{"compound": "hafnium indium carbide MAX phase", "method": "the Boltzmann equation for a metal (r2SCAN, scaled by Ziman's formula, with PBEsol's spin-orbit correction)", "phonon-limited resistivity at 77 K from the Ziman formula (r2SCAN, including any spin-orbit correction) [micro-ohm cm]": 2.00}
{"compound": "K2Mg3S4", "space_group": "No. 13", "method": "r²SCAN", "E_form [eV/atom]": -1.58}
{"compound": "BrLaO2Sr", "space_group": "No. 63", "method": "r²SCAN", "max. principal κ_L (300 K, BTE, r2SCAN) [W/(m·K)]": 2.73}
{"compound": "ordered In0.5Al0.5Te", "space_group": "No. 140", "method": "a calculation of effective masses (r2SCAN on HSE06's structure, without spin-orbit coupling)", "energy separation between the CBM and the opposite-spin conduction band edge [eV]": 0.00, "interband spacing to the next-higher band at the electron band edge [eV]": 2.33, "minimum splitting between the top two valence bands near the VBM [eV]": 0.78, "smallest principal effective mass of holes [m_e]": 0.26, "hole effective mass in the heaviest direction [m_e]": 1.67, "magnitude of the exchange splitting of the valence band edge [eV]": 0.00}
{"compound": "Sr2AlSbO6", "space_group": "I4/m", "method": "r2SCAN+rVV10", "volume per atom [Å³ per atom]": 11.6}
{"compound": "G-phase Co16Nb6Si7", "method": "r²SCAN", "rigidity modulus [GPa]": 134, "Young's modulus [GPa]": 336}
{"compound": "Cd3Se2S", "space_group": "Cmc21", "method": "AMSET without the carriers' screening of phonons (r2SCAN's bands fitted to HSE06's, with spin-orbit coupling)", "Fröhlich scattering fraction for electrons in the impurity-free crystal at 600 K [%]": 96, "AMSET n-type PF_best/PF_worst at 600 K and the optimal doping for the best axis": 1.1, "AMSET power factor at 600 K and optimal electron doping along the most favourable axis [μW/(cm K²)]": 3.9, "σ (AMSET, n_e = 10¹⁹ cm⁻³, T = 600 K) [S/cm]": 153, "AMSET carrier mobility at an n-type doping level of 10¹⁹ cm⁻³ and T = 600 K [cm²/(V s)]": 95}
{"compound": "ZnSnSbP", "space_group": "Cc", "system": "pair: P Sb", "method": "a learned potential", "energy cost of the most favorable two-atom site exchange from a machine learning interatomic potential, in cells relaxed by that potential and not by DFT [eV]": 0.19, "lowest alternative site-ordering energy with the crystal as zero, by MLIP on cells optimised with the MLIP and not DFT (smallest cells, or any cell when clearly below zero) [meV atom⁻¹]": 28}
{"compound": "MgAl5O8", "space_group": "F-43m", "method": "r2SCAN, from the optical spectrum", "free-carrier plasma energy [eV]": 2.74}
{"compound": "ordered Zr0.5Ti1.5As", "space_group": "No. 107", "method": "r2SCAN+rVV10", "net magnetization [μB/atom]": 0.00}
{"compound": "AgPr2Si3", "space_group": "No. 191", "method": "r²SCAN", "remark": "4f moments left out", "net magnetization [μB/atom]": 0.00}
{"compound": "ZnInCl3", "space_group": "P1", "method": "HSE06", "computed E_g (direct) [eV]": 4.02}
{"compound": "ordered GaAs0.25P0.75 (124)", "space_group": "No. 38", "method": "r2SCAN+rVV10", "surface energy γ [J m⁻²]": 1.00}
{"compound": "chalcopyrite BCuSe2", "method": "r²SCAN", "aa component of the lattice thermal conductivity tensor at 300 K (BTE with r2SCAN force constants) [W/(m·K)]": 6.92, "κ_lat,b (300 K, BTE, r2SCAN) [W/(m·K)]": 6.92, "lattice contribution to the c-axis thermal conductivity at 300 K from Boltzmann transport theory at the r2SCAN level [W/(m·K)]": 7.97, "mean free path above which phonons carry half of the heat at 300 K (Boltzmann transport, r²SCAN) [nm]": 102.4, "r2SCAN-BTE orientationally averaged lattice thermal conductivity at 300 K in the isotopically pure limit [W/(m·K)]": 7.53, "τ_4ph⁻¹/τ_tot⁻¹ for heat-carrying modes (r2SCAN-BTE, T = 300 K) [%]": 6.0}
{"compound": "Ag2CdSiTe4", "space_group": "I-42m", "method": "perturbation theory (r2SCAN)", "high-frequency dielectric constant ε_∞ used in the AMSET calculation": 9.4}
{"compound": "lithium aluminum telluride", "space_group": "No. 122", "method": "HSE06", "computed E_g (direct) [eV]": 3.13}
{"compound": "SrGa2As2", "space_group": "P21/c", "method": "HSE06", "computed energy gap [eV]": 1.51}
{"compound": "ZrNbN", "space_group": "P4/nmm", "system": "(210) surface", "method": "r²SCAN", "surface energy γ [J m⁻²]": 2.19}
{"compound": "Hf2N4Zr", "space_group": "No. 63", "method": "r2SCAN, harmonic", "lowest optical phonon frequency ω_opt(Γ) in r2SCAN (< 0 if imaginary) [1/cm]": 47, "highest q = 0 phonon frequency from the analytic part of the r2SCAN dynamical matrix [1/cm]": 718, "lowest r2SCAN vibrational frequency among modes that double the unit cell (negative for an imaginary mode) [1/cm]": 36, "largest imaginary phonon frequency (r2SCAN, given as negative, 0 if none) [1/cm]": 0, "r²SCAN maximum phonon frequency ω_max [1/cm]": 736, "mode-averaged phonon frequency ω_avg from the r2SCAN meta-GGA [1/cm]": 362}
{"compound": "BaPdBi", "space_group": "Pnma", "method": "Meep, on r2SCAN", "wire grid polarizer contrast ratio at 365 nm [dB]": 25.5, "optical transmission through the wire-grid polarizer (WGP) at 365 nm [%]": 65}
{"compound": "ordered AgAlSe0.5S1.5", "space_group": "No. 5", "method": "B3LYP", "remark": "without LO-TO splitting", "highest phonon wavenumber at q = 0 (without LO–TO splitting) [1/cm]": 416}
{"compound": "As2O9Si3", "space_group": "No. 176", "method": "r²SCAN", "rigidity modulus [GPa]": 32, "Young's modulus [GPa]": 70}
{"compound": "Ga8Ho3Rh3", "space_group": "No. 71", "method": "r²SCAN", "Fermi-surface variation of the superconducting energy gap Δ calculated with r2SCAN [%]": 42, "intrinsic coherence length ξ_0 from r²SCAN [nm]": 130, "defect-free London length λ_L with the r2SCAN functional [nm]": 78, "λ⟨ω²⟩ (r2SCAN) [meV²]": 152, "r2SCAN logarithmically averaged phonon energy ħω_log [meV]": 13.4}
{"compound": "tausonite (strontium titanate)", "method": "MPB, on r2SCAN with the gap of HSE06", "min. wavelength for anomalous dispersion (negative β_2) in a waveguide [nm]": 699}